Calculated properties

| Crystal | Space group | System | Method | Remark | Result |
|---|---|---|---|---|---|
| theta-TaN | - | V_N-mediated As_N diffusion, path: the lowest for long-range travel within one plane | DFT (PBEsol) | a rival form or path lies close; a doubtful electronic state; not checked against measurements | migration volume (positive if pressure raises the barrier) 1.5 Å³; slope of the migration barrier with tensile biaxial strain in the (001) plane -82 meV/%; slope of the migration barrier with tensile strain under uniaxial stress along [100] (minimum over orientations) -69 meV/%; slope of the migration barrier with tensile strain under uniaxial stress along [100] (maximum over orientations) 51 meV/% |
| C-type Sc2O3 | - | interstitial H diffusion, path: the lowest for long-range travel, charge -1 | HSE06 hybrid DFT | a rival form or path lies close; not checked against measurements | migration volume (positive if pressure raises the barrier) 1.4 Å³; slope of the migration barrier with tensile biaxial strain in the (001) plane (minimum over orientations) -50 meV/%; slope of the migration barrier with tensile biaxial strain in the (001) plane (maximum over orientations) 37 meV/%; slope of the migration barrier with tensile strain under uniaxial stress along [110] (minimum over orientations) -65 meV/%; slope of the migration barrier with tensile strain under uniaxial stress along [110] (maximum over orientations) 40 meV/% |
| Si2N2O | Cmc2_1, no. 36 | interstitial Co diffusion, path: the lowest for long-range travel along one line, charge +1 | DFT (PBEsol) | a rival form or path lies close; not checked against measurements | migration volume (positive if pressure raises the barrier) 7.8 Å³ |
| zircon (ZrSiO4) | - | V_O-mediated F_O diffusion, path: the lowest for long-range travel, charge +1 | HSE06 hybrid DFT | a rival form or path lies close; not checked against measurements | migration volume (positive if pressure raises the barrier) 1.8 Å³; slope of the migration barrier with tensile biaxial strain in the (001) plane -44 meV/%; slope of the migration barrier with tensile strain under uniaxial stress along [100] (minimum over orientations) -93 meV/%; slope of the migration barrier with tensile strain under uniaxial stress along [100] (maximum over orientations) 51 meV/% |
| C | Fd-3m, no. 227 | interstitial Pt diffusion, path: the lowest for long-range travel, charge 0 | DFT (PBEsol) | a rival form or path lies close; the same calculation in r2SCAN missed its lab check | migration volume (positive if pressure raises the barrier) 1.0 Å³; slope of the migration barrier with tensile biaxial strain in the (001) plane (minimum over orientations) -221 meV/%; slope of the migration barrier with tensile biaxial strain in the (001) plane (maximum over orientations) 136 meV/%; slope of the migration barrier with tensile strain under uniaxial stress along [110] (minimum over orientations) -250 meV/%; slope of the migration barrier with tensile strain under uniaxial stress along [110] (maximum over orientations) 182 meV/% |
| wurtzite BeO | - | interstitial Pt diffusion, path: the lowest for long-range travel within one plane, charge 0 | r2SCAN meta-GGA | a rival form or path lies close; not checked against measurements | migration volume (positive if pressure raises the barrier) -0.5 Å³; slope of the migration barrier with tensile biaxial strain in the (001) plane 83 meV/%; slope of the migration barrier with tensile strain under uniaxial stress along [100] (minimum over orientations) 9 meV/%; slope of the migration barrier with tensile strain under uniaxial stress along [100] (maximum over orientations) 50 meV/% |
| ZB InP | - | interstitial Pt diffusion, path: the lowest for long-range travel, charge 0 | r2SCAN meta-GGA | this method missed its lab check | migration volume (positive if pressure raises the barrier) -3.1 Å³; slope of the migration barrier with tensile biaxial strain in the (001) plane (minimum over orientations) 10 meV/%; slope of the migration barrier with tensile biaxial strain in the (001) plane (maximum over orientations) 13 meV/%; slope of the migration barrier with tensile strain under uniaxial stress along [110] (minimum over orientations) -25 meV/%; slope of the migration barrier with tensile strain under uniaxial stress along [110] (maximum over orientations) 35 meV/% |